Computed values

Formula, Symmetry, Functional, Mean distance from S to its 3 nearest neighbours [Å]
MgGaAlSe2TeS, P1, HSE06, 2.347